Calculated properties

[r2SCAN] fct PtCo, +1% strain applied along the [001] axis (remark: without LO-TO splitting): highest zone-center phonon frequency = 205 cm⁻¹
[rSCAN] CaSr4S5 in No. 139: hole mass (harmonic mean over directions) = 0.559 m_e